First-principles data

Within r2SCAN+rVV10 with HSE06 band edges, tetragonal ThOS (001) covered by tetragonal Ni3P (110) (remark: this method failed a lab check: a barrier's change between two metals on one substrate) is found to have a Schottky barrier Φn of -0.05 eV and a Schottky barrier Φp of 1.90 eV.